Calculated properties

Task: estimate the r²SCAN+rVV10 result for the K<sub>2</sub>O (111)/Te<sub>2</sub>O<sub>5</sub> (100) interface.
Answer: work of separation 1.74 J/m², shortest distance across 1.86 Å and interface dipole -5.51 eV

Task: estimate the r²SCAN+rVV10 result for the CaGeN<sub>2</sub> (110)/BaF<sub>2</sub> (111) interface.
Answer: work of separation 0.862 J/m², shortest distance across 1.97 Å and interface dipole 0.666 eV

Task: estimate the r²SCAN+rVV10 result for the IrSi (101)/V<sub>2</sub>AlC (0001) interface, fit 2.
Answer: work of separation 4.73 J/m², shortest distance across 2.33 Å and contact potential 0.186 eV

Q: What does HSE06 with r²SCAN's spin-orbit shift give for an InOBr/Cu<sub>2</sub>WS<sub>4</sub> heterobilayer?
A: The calculated lower sheet's gap is 2.48 eV and the calculated upper sheet's gap is 3.65 eV.

Q: What does r²SCAN with HSE06 band edges give for the Be/Ga<sub>2</sub>AsSb (110) interface (remark: this method failed a lab check: a barrier's change between two contacts on one III–V crystal; this method failed a lab check: a barrier's change between two nitrides or other such compounds on Si or Ge)?
A: The electron barrier is -0.215 eV and the hole barrier is 0.626 eV.

Task: estimate the r²SCAN result for the hafnium titanium nitride Hf<sub>2</sub>TiN<sub>3</sub> (space group P-3m1, no. 164).
Answer: density 11.30 g/cm³, energy above competing phases 43 meV/atom, cohesive energy 7.18 eV/atom and states at Fermi level 0.34 per eV per atom

Task: estimate the HSE06 with spin–orbit coupling result for GaSb/In0.8125Al0.1875As0.75Sb0.25 on GaSb(001).
Answer: electron barrier from the first layer into the second -0.614 eV, hole barrier from the first layer into the second 0.458 eV, calculated first layer's gap 0.589 eV and calculated second layer's gap 0.434 eV

Q: What does r²SCAN+rVV10 with HSE06 band edges give for monolayer PdS2 on NiAl(110) (remark: the sheet didn't stay whole; this method failed a lab check: a barrier's change between two contacts, against spectra)?
A: The electron barrier is 0.693 eV and the hole barrier is 1.54 eV.